First-principles data

gaseous GeCl3(OCH2CF3) (name: trichloro(2,2,2-trifluoroethoxy)germane) was studied in G0W0@ωB97X-D3(BJ)//ωB97X-D3(BJ) (remark: not checked against measurements), where its ionisation energy of occupied level 19, counted from the highest, degenerate levels grouped equals 20.5 eV, its ionisation energy of occupied level 20, counted from the highest, degenerate levels grouped equals 20.6 eV, its ionisation energy of occupied level 21, counted from the highest, degenerate levels grouped equals 22.8 eV, its ionisation energy of occupied level 22, counted from the highest, degenerate levels grouped equals 25.4 eV, its ionisation energy of occupied level 23, counted from the highest, degenerate levels grouped equals 25.6 eV and its ionisation energy of occupied level 24, counted from the highest, degenerate levels grouped equals 26.8 eV.
gaseous PtOCl (name: chlorooxoplatinum) was studied in G0W0@ωB97X-D3(BJ)//ωB97X-D3(BJ) (remark: not checked against measurements; a ground state's spin is unsure; spin-contaminated), where its ionisation energy of occupied level 19, counted from the highest, degenerate levels grouped equals 29.4 eV and its ionisation energy of occupied level 20, counted from the highest, degenerate levels grouped equals 30.9 eV.
gaseous ZrCl3(hfac) (name: trichloro(hexafluoroacetylacetonato)zirconium) was studied in G0W0@ωB97X-D3(BJ)//ωB97X-D3(BJ) (remark: not checked against measurements), where its ionisation energy of occupied level 19, counted from the highest, degenerate levels grouped equals 18.4 eV, its ionisation energy of occupied level 20, counted from the highest, degenerate levels grouped equals 19.5 eV, its ionisation energy of occupied level 21, counted from the highest, degenerate levels grouped equals 19.5 eV, its ionisation energy of occupied level 22, counted from the highest, degenerate levels grouped equals 21.2 eV, its ionisation energy of occupied level 23, counted from the highest, degenerate levels grouped equals 21.9 eV and its ionisation energy of occupied level 24, counted from the highest, degenerate levels grouped equals 22.9 eV.
Within G0W0@ωB97X-D3(BJ)//ωB97X-D3(BJ), gaseous CoCl2(OMe2) (name: dichloro(dimethyl ether)cobalt) (remark: not checked against measurements) is found to have an ionisation energy of occupied level 19, counted from the highest, degenerate levels grouped of 14.4 eV, an ionisation energy of occupied level 20, counted from the highest, degenerate levels grouped of 14.8 eV, an ionisation energy of occupied level 21, counted from the highest, degenerate levels grouped of 14.8 eV, an ionisation energy of occupied level 22, counted from the highest, degenerate levels grouped of 15.0 eV, an ionisation energy of occupied level 23, counted from the highest, degenerate levels grouped of 15.1 eV and an ionisation energy of occupied level 24, counted from the highest, degenerate levels grouped of 15.2 eV.
gaseous Cu(acac)(py) (name: (acetylacetonato)(pyridine)copper) was studied in G0W0@ωB97X-D3(BJ)//ωB97X-D3(BJ) (remark: not checked against measurements), where its ionisation energy of occupied level 19, counted from the highest, degenerate levels grouped equals 15.3 eV, its ionisation energy of occupied level 20, counted from the highest, degenerate levels grouped equals 15.6 eV, its ionisation energy of occupied level 21, counted from the highest, degenerate levels grouped equals 16.7 eV, its ionisation energy of occupied level 22, counted from the highest, degenerate levels grouped equals 16.7 eV, its ionisation energy of occupied level 23, counted from the highest, degenerate levels grouped equals 16.9 eV and its ionisation energy of occupied level 24, counted from the highest, degenerate levels grouped equals 18.4 eV.
gaseous MoOCl(NMe2) (name: chloro(dimethylamido)oxomolybdenum) was studied in G0W0@ωB97X-D3(BJ)//ωB97X-D3(BJ) (remark: not checked against measurements; a ground state's spin is unsure), where its ionisation energy of occupied level 19, counted from the highest, degenerate levels grouped equals 16.3 eV, its ionisation energy of occupied level 20, counted from the highest, degenerate levels grouped equals 16.7 eV, its ionisation energy of occupied level 21, counted from the highest, degenerate levels grouped equals 20.8 eV, its ionisation energy of occupied level 22, counted from the highest, degenerate levels grouped equals 23.7 eV, its ionisation energy of occupied level 23, counted from the highest, degenerate levels grouped equals 23.9 eV and its ionisation energy of occupied level 24, counted from the highest, degenerate levels grouped equals 27.7 eV.
gaseous WCl5(SMe) (name: pentachloro(methanethiolato)tungsten) was studied in G0W0@ωB97X-D3(BJ)//ωB97X-D3(BJ) (remark: not checked against measurements), where its ionisation energy of occupied level 19, counted from the highest, degenerate levels grouped equals 25.8 eV.
gaseous WF5(OSiMe3) (name: pentafluoro(trimethylsiloxo)tungsten) was studied in G0W0@ωB97X-D3(BJ)//ωB97X-D3(BJ) (remark: not checked against measurements), where its ionisation energy of occupied level 19, counted from the highest, degenerate levels grouped equals 22.9 eV, its ionisation energy of occupied level 20, counted from the highest, degenerate levels grouped equals 23.8 eV, its ionisation energy of occupied level 21, counted from the highest, degenerate levels grouped equals 31.0 eV, its ionisation energy of occupied level 22, counted from the highest, degenerate levels grouped equals 36.3 eV and its ionisation energy of occupied level 23, counted from the highest, degenerate levels grouped equals 37.1 eV.